Calculated properties

Formula; Symmetry; Method; Result
La2Pd3Al9; Cmcm; r²SCAN; absorptive part ε2 of the interband dielectric function averaged from 800 to 2500 nm 31
Heusler YAu2In; Fm-3m; r²SCAN; "average atomic basin volume of yttrium from Bader analysis 14.5 Å³; average atomic basin volume of gold from Bader analysis 25.1 Å³; average atomic basin volume of indium from Bader analysis 19.4 Å³"
monoclinic Ag-Al compound Ag5Al; Cm, #8; r²SCAN; DOS at the Fermi level 0.26 per eV per atom
MgFe4Rh5; P4/mmm; r²SCAN; "unscreened free-carrier plasma energy ħω_p 4.68 eV; smallest principal Drude plasma energy ħω_p 3.52 eV; absorptance averaged over the solar spectrum in the opaque limit 41 %; luminous transmittance of a 10 nm thick film 14 %; hyperbolic bandwidth 0.00 eV; absorptive part ε2 of the interband dielectric function averaged from 800 to 2500 nm 24"
tetragonal Fe-Cu-Al compound Fe2CuAl; I4/mmm, #139; r²SCAN; "imaginary dielectric function ε2 (interband only) at 3 eV 9.7; imaginary dielectric function ε2 (interband only) at 5 eV 8.9"
orthorhombic HfZr2RhAu2Al3; Amm2, #38; r²SCAN; "imaginary dielectric function ε2 (interband only) at 3 eV 12; imaginary dielectric function ε2 (interband only) at 5 eV 9.6"
Sr2MgAu2Zn; Ibam; r²SCAN; "L* value 82; a* coordinate in CIELAB color space 0.00; b* (CIELAB color) -5; chroma (C*ab) 5"
trigonal TlScGeI6; P312, #149; HSE; calculated bandgap energy 2.9 eV